Calculated properties

r2SCAN meta-GGA predicts that TlHg2LiSe4 in #121 has a CBM effective mass of 0.06 m_e. DFT (PBEsol) predicts that Ba3SrZn2S6 in Cm has a CBM effective mass of 0.47 m_e. DFT (PBEsol) gives KRbO in #216 a CBM effective mass of 0.36 m_e. r²SCAN+rVV10 predicts that ordered MgS0.2Te0.8 in #160 has a CBM effective mass of 0.27 m_e. AM05 gives ordered KSe0.5S0.5 in #186 a CBM effective mass of 0.53 m_e. HLE17 gives TiMgLi2Se4 in #82 a CBM effective mass of 2.68 m_e. vdW-DF-cx predicts that ZrP2O6F2 in P-3m1 has a CBM effective mass of 0.97 m_e. r²SCAN+SOC predicts that Ag2MgHgF6 in R-3 has a CBM effective mass of 0.48 m_e. rVV10 predicts that PtZrHfS6 in #156 has a CBM effective mass of 0.65 m_e. DFT-LDA gives TlCsGeCl5Br in #44 a CBM effective mass of 0.50 m_e. r²SCAN+SOC gives Al2AgCuSe2Te2 in #1 a CBM effective mass of 0.14 m_e. optB86b-vdW gives Mg6S2Te3Se in #1 a CBM effective mass of 0.20 m_e. SOGGA predicts that ordered WSe0.75S0.25Te in #8 (remark: doubtful) has a CBM effective mass of 0.60 m_e. rMS-RPBEl predicts that PbMgSeS in #1 (remark: doubtful) has a CBM effective mass of 0.50 m_e. PBEsol+D3(BJ) gives ZnSrO2 in #166 a CBM effective mass of 0.26 m_e. SG4 gives CsInSe2 in I-4m2 a CBM effective mass of 0.17 m_e. rVV10 gives ordered LuI0.5Cl0.5Br2 in #1 (remark: doubtful) a CBM effective mass of 0.85 m_e. r2SCAN meta-GGA gives ordered Sr0.8Ca0.2Te in #139 (remark: doubtful) a CBM effective mass of 0.36 m_e. r2SCAN meta-GGA predicts that MgIn2TiO6 in R3 has a CBM effective mass of 0.44 m_e. r2SCAN meta-GGA gives AuYSe2 in #166 a CBM effective mass of 0.33 m_e. r2SCAN meta-GGA predicts that Zr3As2O3 in #63 has a CBM effective mass of 0.85 m_e. HSE06 hybrid DFT gives Hg5Mg2Te7 in #160 a CBM effective mass of 0.04 m_e. r2SCAN meta-GGA predicts that Be2Zn2Te3S in Pm has a CBM effective mass of 0.33 m_e. DFT (PBEsol) gives GaRbBr2Cl in #2 a CBM effective mass of 0.80 m_e.